DFT results

Ga2O3 in the amorphous phase, Ga atom (neighbours O at 1.86, 1.89 and 1.92 Å; nearest metal Ga at 2.82 Å; 3.09 Å from the defect) with the most spin in its sphere at an O vacancy holding one H (charge 0; as H on metal; the missing O was bonded to 3 Ga; nearest metals Ga at 1.8 Å, Ga at 2.3 Å, Ga at 2.8 Å, Ga at 3.1 Å and Ga at 3.6 Å)
functional: HSE06 on r²SCAN geometries
remark: not checked against measurements; a learned potential made the glass; this method's Ga and In couplings were 30 to 70% too small in two measured radicals; the isotropic part lacks core polarization; this form is never the stable one in HSE06
isotropic ⁶⁹Ga hyperfine interaction A_iso: 3853 MHz
principal value of A(⁶⁹Ga) with the smallest magnitude: 3779 MHz
⁶⁹Ga hyperfine tensor eigenvalue of second-largest magnitude: 3781 MHz
⁶⁹Ga HFC tensor principal value of greatest magnitude: 4001 MHz

a-InGaZnO4 model prepared by cooling at 3 K/ps, metal with the most spin at an O vacancy holding one H (charge 0; with one electron trapped on metals)
functional: LAK on r²SCAN geometries
remark: not checked against measurements; a learned potential made the glass; the isotropic part lacks core polarization; such forms are almost never the stable ones; most sites may ionize in a larger cell; some sites have a separate and much higher structure than the next lower charge's
isotropic ⁶⁹Ga hyperfine coupling, mean over 7 sites where that is Ga: 1959 MHz
minimum Fermi contact coupling A_iso of ⁶⁹Ga over the 7 sites where that is Ga: 1267 MHz
A_iso(⁶⁹Ga), maximum over 7 sites where that is Ga: 4175 MHz
1σ of the ⁶⁹Ga Fermi-contact hyperfine coupling across 7 sites where that is Ga: 1022 MHz